Simulation summary

HISS run on nitrogen substituting for oxygen in amorphous In₂O₃, at an O site with original In–O bond lengths of 2.15, 2.17, 2.20 and 2.33 Å (remark: a learned potential made the glass; not checked against measurements, and a related check on crystals missed; a single hole may be bound too weakly; one site in one model) finished: defect correlation energy U_eff = 0.36 eV
r²SCAN+rVV10 run on As(OEt)3 adsorbed on hydroxylated α-Al2O3(0001), with 15.3 bridging OH per nm², adsorbed without dissociation, 0.73/nm² finished: surface preparation energy (distortion to the adsorption geometry) = 0.10 eV, ΔE_def of the adsorbate = 0.11 eV, interaction term of the adsorption energy, with adsorbate and surface in their deformed geometries = -1.31 eV, E_c^nl contribution to E_ads = -0.61 eV